formula & system & method & remark & decades of uptake selectivity, oxidised Ru over SiO$_2$, at 150 °C & decades of uptake selectivity, oxidised Ru over SiO$_2$, at 250 °C & decades of uptake selectivity, oxidised Ru over SiO$_2$, at 350 °C \\
\hline
Ru(0001) capped with a disordered RuO$_2$ layer bearing 3.8 OH/nm² (ruthenium native-oxide model) vs. amorphous SiO$_2$ with 4.1 OH/nm² & initial uptake of bis(cyclopentadienyl)ruthenium with no inhibitor, precursor pressure of 10 Pa & transition-state theory on optB88-vdW//r²SCAN+rVV10 (no better than guessing on published processes) & r2SCAN+rVV10 missed its lab check on sticking probabilities; first steps on ideal surfaces, not a film's selectivity; one patch of a glass that a learned potential made; the slab has a lower form; this approach missed its lab check on selectivity & 7.2 & 5.0 & 3.6 \\